Formula  Space group  Case  Method  Remark  Result  experiment
CaAl2Te4  I422  (100) surface, 12.0 Å film  mTASK  -  ionization energy 6.0 eV  -
orthorhombic InPS3  No. 71  -  SevenNet-l3i5 (machine-learned potential)  -  volume 27 Å³/atom  -
orthorhombic ordered Mg0.5Cd0.5S(010) surface  No. 33  4.1 Å film  r2SCAN meta-GGA  -  ionization energy 6.6 eV  -
tetragonal HfO6Pb2Ru(100) surface  No. 87  11.3 Å film  HSEsol  doubtful: the cell may not be fully relaxed  ionization energy 5.5 eV  -
D019 Ti3Sn  P63/mmc  (10-11) surface, 3.4 Å film  DFT-LDA  doubtful: it includes the strain energy of another functional's geometry  surface energy 2.2 J/m2  -
hexagonal Fe3PW2  No. 194  -  GGA-PBEsol  -  volume 12 Å³/atom  -
tetragonal CoFeNi3(110) surface  No. 107  5.2 Å film  r2SCAN+rVV10  -  work function 4.8 eV  -
SrMg2PtGa  I4mm  -  SevenNet-0 (machine-learned potential)  -  bulk modulus 40 GPa  -
Hf3Ti5C2N4  P1  -  r2SCAN+rVV10+SOC  -  theoretical band gap 0.0 eV  -
rhombohedral Ag3Au3In4Pd3Sn2  No. 146  -  r2SCAN meta-GGA  -  density 10.64 g/cm³; mean distance to the nearest neighbour 2.736 Å; mean distance from Sn to its 6 nearest neighbours 2.908 Å; mean distance from In to its 6 nearest neighbours 2.775 Å  -
monoclinic ordered Ga0.5Al0.5As0.5Sb0.5(010) surface  No. 8  10.6 Å film  HSE06 hybrid DFT  -  theoretical band gap 0.0 eV  -
orthorhombic MgPdSr(100) surface  No. 62  7.5 Å film  r2SCAN+D3(BJ)-ATM  -  work function 3.6 eV  -
tetragonal Co2CuMo  No. 139  -  SevenNet-l3i5 (machine-learned potential)  -  shear modulus (Hill average) 80.57 GPa; Young's modulus (Hill average) 218.2 GPa; elastic constant C11 313.6 GPa; elastic constant C12 233.7 GPa; elastic constant C13 211.6 GPa; elastic constant C33 310.6 GPa  -
tetragonal La2Sb2Y  No. 127  neutral C interstitial defect (C_i), 30-atom cell, from the pure elements  HSE06 hybrid DFT  doubtful: it includes the strain energy of another functional's geometry  formation energy -0.5 eV  -
La2Au4Ag3  Fmmm  (001) surface, 7.2 Å film  r2SCAN+SOC  doubtful: it includes the strain energy of another functional's geometry  surface energy 0.9 J/m2  -
orthorhombic N4Ti2VZr  No. 22  neutral N-site vacancy (v_N) (next to 3 Ti, 1 V and 2 Zr), 32-atom cell  r2SCAN meta-GGA  -  density of states within about 0.4 eV of the Fermi level 0.375 states/eV per atom; spin polarisation near the Fermi level -3.76 %; net spin moment of the cell 1.511 μB; largest spin moment on one atom 1.820 μB  -
tetragonal CoFe4Ni2Pd(100) surface  No. 107  7.2 Å film  GGA-PBEsol  -  theoretical band gap 0.0 eV  -
orthorhombic MgS2SeZn2(100) surface  No. 44  3.9 Å film  BEEF-vdW  doubtful: it includes the strain energy of another functional's geometry  surface energy 0.4 J/m2  -
orthorhombic AgCNS  -  Mo at the Ag position (Mo_Ag), 1 in 8  PET-OMat-S (machine-learned potential)  -  substitution energy 1.9 eV  -
monoclinic GaPt2Si(001) surface  No. 11  6.2 Å film  r2SCAN meta-GGA  -  density of states within about 0.2 eV of the Fermi level 0.366 states/eV per atom  -
alpha-uranium trioxide  No. 164  -  SevenNet-0 (machine-learned potential)  -  formation energy -3.0 eV/atom  UO3 (orthorhombic): formation enthalpy -1223.8 kJ/mol (298 K)
tetragonal AlAu(001) surface  No. 129  5.3 Å film  WC  -  work function 4.5 eV  -
RhCu5  P4/mmm  -  r2SCAN+SOC  doubtful: it includes the strain energy of another functional's geometry  formation energy 0.0 eV/atom  -
hexagonal B4VZr  No. 191  Hf at the Zr position (Hf_Zr), 1 in 4  HSE06 hybrid DFT  -  density of states within about 0.4 eV of the Fermi level 0.261 states/eV per atom  -